First-principles data

CoFeAl (I4mm) | DFT (LDA) | density of states within about 0.2 eV of the Fermi level 0.683 states/eV per atom | mean Fermi velocity 2.906 10⁵ m/s | spin polarisation near the Fermi level -29.88 % | largest spin moment on one atom 1.899 μB | magnetocrystalline anisotropy (positive for an easy axis) 0.118 meV/atom | magnetocrystalline anisotropy per volume (positive for an easy axis) 1.654 MJ/m³
B8 barium monoxide, -2% biaxial strain in the (10-10) plane | rigid-ion Morse (force field) | energy relative to the unstrained cell 5.314 meV/atom | mean in-plane stress, positive in tension -2.074 GPa
ordered Sr₀.₅Ca₀.₅Pt₃Ga₂ (P6/mmm) | DFT-HSE06 (remark: doubtful) | density of states within about 0.4 eV of the Fermi level 0.185 states/eV per atom
PdAg (Pmmn) | EAM (force field) | bulk modulus 137 GPa